DFT results

| formula | symmetry | theory | enthalpy of formation [eV per atom] | experiment |
|---|---|---|---|---|
| HfO<sub>2</sub> | P4/nbm, tetragonal | HSE06 | -3.6 | HfO2 (phase not stated): formation enthalpy -1113.7 kJ/mol |
| NaInF<sub>4</sub> | I4<sub>1</sub>/amd, tetragonal | r2SCAN | -2.9 | - |
| MnCrCl<sub>4</sub> | Fdd2, orthorhombic | r2SCAN+U | -1.5 | - |
| KFeIO6 | P312 | r2SCAN+U | -1.0 | - |
| Li3B2O4F | P21 | r2SCAN | -2.7 | - |
| MnInGaO<sub>4</sub> | R3m, rhombohedral | r2SCAN+U | -2.0 | - |
| LaPtAl | P-62m, hexagonal | r2SCAN | -1.1 | - |
| Ba<sub>4</sub>CoO<sub>5</sub> | P4mm, tetragonal | r2SCAN+U | -2.5 | - |
| Ba<sub>11</sub>Gd<sub>4</sub>O<sub>17</sub> | R-3m, rhombohedral | r2SCAN | -3.0 | - |
| Li<sub>2</sub>ZrV<sub>2</sub>O<sub>5</sub> | P-1, triclinic | r2SCAN | -2.7 | - |
| Rb3SbS4 | Cmc21 | r2SCAN | -1.1 | - |
| NaBF<sub>4</sub> | I-42m, tetragonal | HSE06 | -3.1 | NaBF4 (Cmcm): formation enthalpy -1844 kJ/mol |
| LuPa2Sc2Pt5 | Cmcm | r2SCAN | -1.2 | - |
| Mn<sub>3</sub>S<sub>3</sub>·2H<sub>2</sub>O | C2, monoclinic | r2SCAN+rVV10 | -1.0 | - |
| TlCrCl<sub>3</sub> | Pnma, orthorhombic | r2SCAN+rVV10 | -1.4 | - |
| HgGa<sub>4</sub>P<sub>4</sub>Se | R3m, rhombohedral | r2SCAN | -0.4 | - |
| Ni20Pd3B6 | Fm-3m | PBEsol | -0.2 | - |
| Cs<sub>4</sub>Ag<sub>2</sub>F<sub>13</sub> | P4/mmm, tetragonal | r2SCAN | -1.9 | - |
| K<sub>2</sub>WReO<sub>6</sub> | Fm-3m, cubic | r2SCAN+U | -2.1 | - |
| AgInZr<sub>2</sub>S<sub>6</sub> | P-31m, trigonal | HSE06 | -1.2 | - |
| Li<sub>2</sub>MgPd<sub>3</sub>In<sub>2</sub> | R3m, rhombohedral | r2SCAN+rVV10 | -0.5 | - |
| FeF<sub>2</sub> | Pbca, orthorhombic | PBE | -1.9 | FeF2 (P42/mnm): formation enthalpy -711.3 kJ/mol, or -2.457 eV/atom (298 K) |
| CsAu<sub>2</sub>Sb | P6<sub>2</sub>22, hexagonal | HSE06 | -0.4 | - |
| Cs<sub>4</sub>SrCdSe<sub>4</sub> | I222, orthorhombic | r2SCAN+rVV10 | -1.4 | - |